Within r2SCAN+rVV10, monoclinic Na<sub>2</sub>Se<sub>4</sub>SrTh in #10 is found to have a m<sub>e</sub>* along b of 0.57 m₀, an electron effective mass along [101] of 0.64 m₀ and an electron effective mass along [10−1] of 3.2 m₀. Within r2SCAN meta-GGA, monoclinic Ga<sub>2</sub>SSc<sub>4</sub> in #12 is found to have an optical dielectric constant (real part, 633 nm) of 1.5 and an optical dielectric constant (imaginary part, 633 nm) of 16. trigonal CoF<sub>6</sub>SrZn in #163 was studied in r2SCAN+U, where its elastic constant C<sub>11</sub> equals 116 GPa, its elastic constant C<sub>12</sub> equals 66.9 GPa, its elastic constant C<sub>13</sub> equals 60.5 GPa, its elastic constant C<sub>33</sub> equals 84.0 GPa, its elastic constant C<sub>44</sub> equals 38.8 GPa and its elastic constant C<sub>15</sub> equals 12.3 GPa. Within r2SCAN meta-GGA, monoclinic Hf<sub>3</sub>Pt<sub>2</sub>Zr<sub>2</sub> in #12 is found to have an unscreened Drude ħω_p of 2.90 eV, a lowest principal unscreened plasma frequency of 2.34 eV, an energy of the lowest plasmon mode of 14.92 eV, a Q<sub>LSP</sub> (−ε′/ε″) at 633 nm of 0.03, a solar absorptance α<sub>s</sub> (opaque) of 42 % and a daylight transmission at 10 nm thickness of 22 %. orthorhombic Sb<sub>3</sub>Sn in #25 was studied in r2SCAN+rVV10, where its product of resistivity and electron mean free path along the least favourable axis equals 19.3 ×10⁻¹⁶ Ω m². hexagonal Ir<sub>3</sub>SrZn<sub>2</sub> in #191 was studied in r2SCAN meta-GGA, where its L* equals 87, its redness (a*) equals -3, its CIE b* equals 4 and its CIELAB chroma C* equals 5. Within r2SCAN meta-GGA, Y4AgAl3 in P4/mmm (remark: metallic, and in good metals electrons carry most of the heat) is found to have a Pugh's ductility index (B/G) of 2.11, a speed of sound (longitudinal) of 4.78 km s⁻¹, a transverse sound velocity of 2.57 km s⁻¹, an average sound velocity of 2.87 km s⁻¹, a Debye temperature θ<sub>D</sub> of 298 K and a theoretical minimum κ<sub>L</sub> of 0.67 W/m-K. Within r2SCAN meta-GGA, tetragonal As<sub>4</sub>Ca<sub>8</sub>H<sub>2</sub>O in #139 is found to have an electron density-of-states effective mass of 1.5 m₀, an effective DOS N<sub>c</sub> (T = 300 K) of 4.7e+19 per cm³, an energy separation between the two lowest conduction bands of 0.00 eV, a m<sub>h</sub>* of 0.68 m₀, a valence-band density-of-states effective mass of 1.4 m₀ and an effective valence band density of states (300 K) of 4e+19 per cm³. Within r2SCAN+rVV10, C6H16AuBF4N4 in C2/c is found to have an electron mass parallel to the c-axis of 0.26 m₀. trigonal BaCa<sub>2</sub>O<sub>3</sub> in #164 was studied in r2SCAN meta-GGA, where its average Bader volume per Ba atom equals 22.2 Å^3, its average Bader volume per Ca atom equals 12.2 Å^3 and its average Bader volume per O atom equals 16.5 Å^3. Within r2SCAN meta-GGA, orthorhombic GaSi<sub>3</sub>Y<sub>4</sub> in #25 is found to have a total magnetic moment per atom of 0.01 μB/atom. Within r2SCAN meta-GGA, recoil-free γ-ray resonance absorption by ruthenium-99 in tetragonal BaMg<sub>2</sub>O<sub>7</sub>Ru<sub>2</sub> in #139 is found to have a Ru isomer shift δ (vs. Ru metal) of -0.37 mm/s, a quadrupole coupling eQV_zz at the Ru site of -0.44 mm/s, an EFG tensor eigenvalue V<sub>zz</sub> for Ru of -5.62 ×10²¹ V/m² and an asymmetry parameter of the electric field gradient at Ru of 0.00. Within r2SCAN meta-GGA, tetragonal La<sub>2</sub>Ni<sub>2</sub>Sb in #127 is found to have a L* of 78, a redness (a*) of -1, a CIE b* of 5 and a CIELAB chroma C* of 5. rhombohedral CrF<sub>3</sub>·9H<sub>2</sub>O in #146 was studied in r2SCAN+U+rVV10, where its convex hull distance ΔE<sub>hull</sub> equals 5 meV/atom and its ρ equals 1.69 g/cm^3. Within HSE06 hybrid DFT, trigonal CrIrO<sub>6</sub>Y in #163 is found to have a highest Cr on-site moment magnitude within atom-centered spheres of 2.34 μ_B, a highest Ir on-site moment magnitude within atom-centered spheres of 1.15 μ_B and a highest O on-site moment magnitude within atom-centered spheres of 0.17 μ_B. tetragonal GdInRh<sub>2</sub> in #123 was studied in r2SCAN meta-GGA, where its product of resistivity and electron mean free path along the least favourable axis equals 45.7 ×10⁻¹⁶ Ω m² and its charge-current spin polarization P<sub>j</sub> equals -9 %. Within r2SCAN meta-GGA, orthorhombic Ca<sub>2</sub>O<sub>4</sub>SrZn in #63 is found to have an electron band mass of 0.43 m₀. Within r2SCAN meta-GGA, tetragonal LaScY<sub>6</sub> in #123 is found to have an average volume per atom of 33.1 Å³/atom. monoclinic C<sub>2</sub>ScY<sub>3</sub> in #12 was studied in r2SCAN+rVV10, where its number of electrons per f.u. not assigned to any atom equals 0.07. Zn7Ga2 in P-31m was studied in r2SCAN meta-GGA, where its shortest Zn–Zn bond length equals 2.64 Å and its shortest Zn–Ga bond length equals 2.72 Å. Measurements on I2Pb (2H, P-3m1) find an electronic permittivity of 5.9 (along c). Measurements on I2Pb (P-3m1) find a refractive index of 2.7. Within r2SCAN+rVV10 shifted to the HSE06 gap, hexagonal I<sub>2</sub>Pb in #186 is found to have a static refractive index n(0) of 2.46, an ion-clamped dielectric constant of 6.06, an optical constant n at 589 nm of 2.66, a Δn(λ → ∞) of 0.041, a birefringence at 589 nm of 0.059 and a V<sub>d</sub> of 9.7. Within HSE06 hybrid DFT, Cs4Re6S13 in C2/c is found to have a computed bandgap energy of 2.20 eV. Within HSE06 hybrid DFT, orthorhombic O<sub>6</sub>Ti<sub>2</sub>V in #58 is found to have a computed minimum direct band gap of 3.01 eV. Within r2SCAN+rVV10, triclinic C<sub>11</sub>H<sub>16</sub>Cu<sub>3</sub>N<sub>6</sub>OS<sub>3</sub> in #2 is found to have a hole effective mass along c of 0.97 m₀.